Formula & Symmetry & Case & Method & Remark & Result \\
\hline
In–O bond cleavage in InF2(H2O)-OIn(OH)2(H2O) (a cluster model of In2O3) by HF in aqueous solution & - & explicit solvation by 3 further H2O, 1 mol dm⁻³ etchant, mechanism in which the metal first coordinates the new ligand & r²SCAN-D4/SMD//B3LYP-D4 & this method missed its lab check; the metal has fewer neighbors than in many solids, so may react far more easily than its film; the metal may hold too few waters; ωB97M-V's barriers on metals are below measured ones; forms with a further bridge, which can be much lower, were left out & Gibbs energy barrier at 25 °C (largest rise from the reactants or any minimum reached first) 45.6 kJ/mol; log10 of the Eyring rate per bond in s⁻¹ (25 °C, 1 mol/L of etchant) 4.8 \\
pristine rhodium (111) substrate & - & Cl atom (bonded to 3 Rh of the surface) of reacted SiMe2Cl2 (split into C2H6ClSi (on Rh) and Cl (on Rh)), at a coverage of 1.01/nm² & r²SCAN on r²SCAN+rVV10 geometries & other products may be lower & Bader charge of Cl (ground state) -0.42 e; Bader charge of Cl (with the core hole, counting its charge) -0.02 e; adsorbate's gain of Bader electrons with the core hole (which overstates the charge transfer) 0.65 \\
normal Si-O bond near the amorphous SiO2/amorphous InGaZnO4 interface (model 2) & - & 2.1 Å into the amorphous SiO2 from interface 1, total charge 0, reaction: Si-O + H2O → Si-OH + H-O & RPBE + transition-state theory with a kT/h prefactor & one path at one site in one model; may include a change elsewhere in the stack; not checked against measurements & log10 of the zero-point-corrected forward rate per second (at 125 °C) -5.3; log10 of the zero-point-corrected forward rate per second (at 400 °C) 2.4; log10 of the zero-point-corrected reverse rate per second (at 125 °C) 0.2; log10 of the zero-point-corrected reverse rate per second (at 400 °C) 5.6 \\
bare Cu(111) & - & bis(cyclopentadienyl)ruthenium adsorbed on a full inhibitor layer of aniline (bound by aniline → C6H6N* + ½ H2; 5.4 per nm²), less one molecule per cell,, 1.48 nm² cell, gas at 10 Pa & transition-state theory on rev-vdW-DF2//r²SCAN+rVV10 & not checked against measurements; with estimated vibrations & log10 of the equilibrium fractional coverage by the intact molecule, ignoring reactions (250 °C) -8.0 \\
wurtzite GaN & P63mc & Na on Ga's site, charge -2, no free-carrier scattering, 1e20 defects/cm³ & HSE06 (partly with r²SCAN force constants) + T-matrix and Boltzmann transport & the same calculation in r2SCAN missed its lab check on dopants that give free carriers & mean phonon-defect scattering rate from the mass change alone (1 THz) 0.019 ns⁻¹; mean phonon-defect scattering rate from the mass change alone (1.5 THz) 0.093 ns⁻¹; mean phonon-defect scattering rate from the mass change alone (2 THz) 0.29 ns⁻¹; mean phonon-defect scattering rate from the mass change alone (3 THz) 1.4 ns⁻¹; mean phonon-defect scattering rate from the mass change alone (4 THz) 4.7 ns⁻¹; mean phonon-defect scattering rate from the mass change alone (6 THz) 36 ns⁻¹ \\
p(2×1)-O/Mo(110) (0.5 ML, threefold hollow) & - & surface Mo atom (bonded to H, 2 O and 10 Mo; 1.1 Å below the adsorbate-free surface's top heavy atom) beside adsorbed atomic H, at a coverage of 0.89/nm² & r²SCAN ΔSCF on r²SCAN+rVV10 geometries & - & core-level Mo 3d5/2 binding energy (from the Fermi level, calibrated to one measured line) 228.32 eV; core-level Mo 3d5/2 binding-energy shift (relative to the substrate's own line) 0.43 eV; initial-state part of the Mo 3d5/2 shift (relative to the substrate's own line) 0.53 eV; final-state (screening) part of the Mo 3d5/2 shift (relative to the substrate's own line) -0.10 eV \\
Al(CH3)3I* + TiI3* → Al(CH3)2I* + Ti(CH3)I3* on Al3Ti(110) (Al termination) & - & - & r²SCAN+rVV10//rev-vdW-DF2 & this method puts whole depositions too far uphill; an adsorbate has partly split; may include the slab's own magnetism & reaction energy (each species adsorbed separately) -0.55 eV \\
bare W(110) & - & reaction Hf(OtBu)4 → C16H35HfO4* + H* (by C-H scission; Hf(OtBu)4 = tetrakis(tert-butoxo)hafnium) at a full inhibitor layer of acetic acid (bound by AcOH → C2H3O2* + ½ H2; 7.4 per nm²), less one molecule per cell,, 1.48 nm² cell & optB88-vdW//r²SCAN+rVV10 & not checked against measurements & reaction energy (from the separated reactants to the adsorbed products) 2.37 eV \\
Cu2O(100) with 5.6 bridging OH per nm² (a model of copper's native oxide) & - & reaction Mo(cht)(CO)3 → C10H7MoO3* + H* (by C-H scission; Mo(cht)(CO)3 = tricarbonyl(cycloheptatriene)molybdenum), 1.43 nm² cell, gas at 10 Pa & transition-state theory on rev-vdW-DF2//r²SCAN+rVV10 & this method missed its lab check on sticking probabilities; a by-product's leaving isn't counted; the product can fall back, so it assumes a further step that takes 1 s; with estimated vibrations & log10 of the net rate per site in s⁻¹, ignoring competing reactions (150 °C) -21.1; log10 of the net rate per site in s⁻¹, ignoring competing reactions (250 °C) -20.0; log10 of the net rate per site in s⁻¹, ignoring competing reactions (350 °C) -19.2; log10 of the net rate per site in s⁻¹, ignoring competing reactions (450 °C) -18.7 \\
Si–Si bond scission by HF2⁻ in water for the silicon model cluster Si(OH)3–SiH3 & - & 1 further explicit water, etchant at 1 mol/L, associative path & DLPNO-CCSD(T)/CBS//B3LYP-D4 plus ωB97M-V/SMD solvation & this method missed its lab check; with so few waters the separated reactants lie too high, so the etchant seems too reactive & Gibbs energy barrier at 25 °C (largest rise from the reactants or any minimum reached first) 51.4 kJ/mol; log10 of the Eyring rate per bond in s⁻¹ (25 °C, 1 mol/L of etchant) 3.8 \\
4H-SiC & P6_3mc & V(C)–B(Si), 4H polytype, -1 charge state, C1 symmetry & RPBE at r²SCAN's lattice & - & mean distance from B to 3 C neighbours (for the defect's B) 1.633 Å \\
fragmentation of adsorbed SiClOCH3 into CH3O and SiCl adspecies on Si-terminated NbSi2(10-12) & - & - & r²SCAN+rVV10//rev-vdW-DF2 & the same calculation in rev-vdW-DF2 missed its lab check; the barrier may be too low, as DFT didn't follow the whole path & activation barrier from the adsorbed reactant 0.17 eV \\
splitting of Si(CH3)3–OSiH3 (a cluster mimicking low-k organosilica) at the Si–O bond by H3PO4 under aqueous conditions & - & 3 more waters included explicitly, 1 mol dm⁻³ etchant, proceeds directly with no adduct & ωB97M-V/C-PCM//B3LYP-D4 & this method missed its lab check; the change with temperature is unreliable & log10 of the Eyring rate per bond in s⁻¹ (80 °C, 1 mol/L of etchant) -5.3; log10 of the Eyring rate per bond in s⁻¹ (160 °C, 1 mol/L of etchant) -3.7 \\
bare Ru(0001) & - & reaction [CH2O3S]H* + RuO4 → [CH2O3S]ORuO2(OH)* at a full inhibitor layer of methanesulfonic acid (bound by MeSO3H → CH3SO3* + ½ H2; 5.7 per nm²), 1.57 nm² cell, gas at 10 Pa & transition-state theory on optB88-vdW//r²SCAN+rVV10 & not checked against measurements; each molecule is taken to wait as the bound ion; the adsorbed precursor is ionized, so this holds only at about one per cell; with estimated vibrations & log10 of the net rate per site in s⁻¹, ignoring competing reactions (150 °C) -5.5; log10 of the net rate per site in s⁻¹, ignoring competing reactions (250 °C) -2.3; log10 of the net rate per site in s⁻¹, ignoring competing reactions (350 °C) -0.8 \\
gaseous YS⁻ & - & singlet, anion of: yttrium monosulfide & ωB97X-D3(BJ) & - & Hirshfeld charge on the Y atom -0.25 e; Hirshfeld charge on the S atom -0.75 e \\
isolated neutral Co–Ba atom pair & - & lowest state found, φ defined by V(r) = (Z_1Z_2e²/4πε_0r)φ(r) & scalar-relativistic r²SCAN & not checked against measurements; r2SCAN's free Co atom has a configuration that isn't the lowest in CCSD(T) & screening function (1.6 Å apart) 0.000347; screening function (1.8 Å apart) 3.8e-06; screening function (2 Å apart) -0.000107; screening function (2.2 Å apart) -0.000185 \\
amorphous Al2O3 with 7.2 OH/nm² & - & octylphosphonic acid adsorbed, 2.22 nm² supercell & transition-state theory on r²SCAN+rVV10 & not checked against measurements; includes a surface proton's move; one patch of a glass that a learned potential made; the slab has a lower form & Arrhenius activation energy of molecular desorption (250 °C) 2.89 eV; log10 of the prefactor of molecular desorption in s⁻¹ (250 °C) 22.7; log10 of the rate constant of molecular desorption in s⁻¹ (150 °C) -11.7; log10 of the rate constant of molecular desorption in s⁻¹ (250 °C) -5.1; log10 of the rate constant of molecular desorption in s⁻¹ (350 °C) -0.6; log10 of the rate constant of molecular desorption in s⁻¹ (450 °C) 2.6 \\
aqueous cleavage of the Si-O bond of Si(OSiH3)2(SiH3)-OSiH3 (a cluster model of silicon's native oxide) by HF & - & associative pathway, 3 additional explicit waters, etchant concentration 1 mol/L & ωB97M-V/SMD//B3LYP-D4 & this method missed its lab check & Gibbs energy barrier at 25 °C (largest rise from the reactants or any minimum reached first) 57.9 kJ/mol; log10 of the Eyring rate per bond in s⁻¹ (25 °C, 1 mol/L of etchant) 2.7; log10 of the second-order Eyring rate constant per bond in L mol⁻¹ s⁻¹ (25 °C, dilute limit) 2.7 \\
a-In–Ga–Zn–O with cation ratio In:Ga:Zn = 1:2:1 & - & Zn atom (neighbours O at 1.92, 1.93, 1.94 and 1.99 Å; nearest metal Ga at 3.01 Å; 4.82 Å from the defect) at an O vacancy (charge +1; the missing O was bonded to 2 Ga and 1 Zn; nearest metals Zn at 1.8 Å, Ga at 1.9 Å, Ga at 2.3 Å, Ga at 2.9 Å and Ga at 3.6 Å) & LAK on r²SCAN geometries & not checked against measurements; a learned potential made the glass; the isotropic part lacks core polarization; this form is never the stable one in HSE06 & isotropic ⁶⁷Zn hyperfine coupling 11.2 MHz; principal ⁶⁷Zn hyperfine value (smallest in size) 10.0 MHz; principal ⁶⁷Zn hyperfine value (middle in size) 10.6 MHz; principal ⁶⁷Zn hyperfine value (largest in size) 13.1 MHz \\
monoclinic HfO2 & P21/c & interstitial Rh, net spin 1 μB at charge +4 and 0 μB at charge +3 & r2SCAN & an unsure charge correction; one charge would lose its carrier to a band; from an extrapolated curve; such values missed their lab check & relaxation energy (charge +4, from the geometry of charge +3) 0.60 eV; Huang Rhys factor (charge +4, from the geometry of charge +3) 13 \\
partially Cl-substituted Si(110):H (one H per top Si atom, 0.8 H nm⁻² exchanged for Cl) & - & 1.25 nm² surface cell & RPBE//r²SCAN+rVV10 & r2SCAN+rVV10 missed its lab check on level shifts & shift of the vacuum level from the unmodified surface (against the potential deep in the slab) 0.16 eV \\
gas-phase reaction SiCpF3 → SiF3 + Cp & - & - & PBE0-D3(BJ) & - & shortest Si-C distance to the leaving ligand in the reactant 1.853 Å; longest Si-C distance to the leaving ligand in the reactant 3.522 Å; total Wiberg-Mayer bond order to the leaving ligand 0.89; relaxed force constant of the bond that breaks 293 N/m; Bader charge on the leaving ligand in the reactant -0.66 e; electronic dissociation energy to unrelaxed fragments 403 kJ/mol \\
bulk InP (F-43m) in which 3.12% of the phosphorus sites are occupied by silicon (impurity density 6.1×10²⁰ cm⁻³) & - & ordered neutral dopants, r2SCAN+rVV10 lattice parameters of the pristine host, spin-orbit coupling neglected & LAK on r²SCAN geometries & not checked against measurements & shift of the valence band edge on doping (aligned at the host's cores) 0.153 eV; spectral weight kept by the valence band edge 87 %; share of the valence band edge on Si 6.7 %; shift of the conduction band edge on doping (aligned at the host's cores) 0.081 eV; spectral weight kept by the conduction band edge 97 %; share of the conduction band edge on Si 0.8 % \\
Zn2SiO4 (amorphous) & - & reaction Si-O + H2O → Si-OH + H-O of one molecule with one Si-O bond, single site picked for low TS energy, d(Si–O) = 1.62 Å, attacked Si coordination 4 O, leaving O coordination 1 Si + 2 Zn, angles to the bond at that O = 95°, 142° & rev-vdW-DF2 on r²SCAN+rVV10 geometries & barely checked against measurements; a learned potential made the glass; other bonds change too; probably about 0.2 eV too low, to judge by coupled cluster on molecules; the search is unsure in glasses with a metal; the attacked bond doesn't fully break; includes a lasting rearrangement of the glass & transition-state energy (relative to the free gas and the empty glass) 0.09 eV \\